crystal & space group & system & theory & result \\
\hline
Be3Sr3SbAs2H3 & R3 & - & r2SCAN & formation energy -0.81 eV per atom \\
SnGaZn2Ba & I4mm & - & r2SCAN & formation energy -0.43 eV per atom \\
Pd7Co & Fm-3m & - & PBEsol & volume 14.2 Å³ per atom \\
Pd5SbGe & P4/mmm & - & PBEsol & volume 15.9 Å³ per atom \\
HfCuInSe3 & Cmcm & - & PBEsol & elastic Debye temperature 218.5 K \\
In2GdRbI6 & R3 & - & MACE-MPA-0 (machine-learned potential) & volume 51.0 Å³ per atom \\
CoTiGe & P-62m & [11-20] axis strained by -3.6%, remaining dimensions unchanged & optB88-vdW & density of states within about 0.2 eV of the Fermi level 0.825 states/eV per atom; spin polarisation near the Fermi level 2.19 %; largest spin moment on one atom 0.047 μB \\
Al4NP2As & R3m & - & HSE06 & mean electron effective mass 0.20 electron masses \\